At the r2SCAN meta-GGA level, the point defect C_N (site 2 of 2) in phenacite-type germanium(IV) nitride (doped with 12.5% carbon) shows a calculated gap between filled and empty levels of 0.000 eV. According to PBE+D3(BJ), the point defect As_Se in hexagonal ordered GaTe₀.₅Se₀.₅ (space group P6̄m2, hexagonal) (doped with 12.5% arsenic) (remark: doubtful: the moment doesn't fit the electron count, so bands are partly filled on this k-mesh) has a calculated gap between filled and empty levels of 0.000 eV. At the GGA-PBE level, trigonal Hg₆S₃Se₂Te (space group P3m1, trigonal) shows a calculated gap between filled and empty levels of 0.000 eV. At the rev-vdW-DF2 level, the point defect In_Sn in alpha-tin(II) sulfide (space group Pnma, orthorhombic) (doped with 25% indium) shows a calculated gap between filled and empty levels of 0.000 eV.